DFT results

r2SCAN run on LiIrH8 in P42/n, no. 86 finished: volume per atom = 8.8 Å³ per atom
r2SCAN run on Ni2Be3 in I4/mmm, no. 139 finished: mass density = 5.62 g cm⁻³, E_compound − E_competing phases = 10 meV atom⁻¹, cohesive energy of the solid = 4.53 eV per atom, density of states at the Fermi energy = 0.39 per eV per atom
diffusion Monte Carlo on cohesion (with LDA's fixed nodes) run on alpha-beryllium nitride finished: DMC atomization energy per atom = 5.15 eV per atom
PBE run on Mo5Si2N8 in R3m, no. 160 finished: volume per atom = 10.9 Å³ per atom
HSE06 run on PbLu2F8 in Cm finished: computed minimum direct band gap = 7.37 eV, computed fundamental gap including spin–orbit effects = 6.61 eV, mass density = 7.95 g cm⁻³, E_compound − E_competing phases = 5 meV atom⁻¹
r2SCAN run on CrMn in Fd-3m, no. 227 finished: net magnetic moment μ = 0.00 μB per atom
r2SCAN run on RbFeVO4 in I-4, no. 82 finished: mass density = 3.35 g cm⁻³, cohesive energy of the solid = 5.25 eV per atom
r2SCAN run on Fe4Co5Ge3 in Pmmm, no. 47 finished: formation energy from the elements = -0.12 eV per atom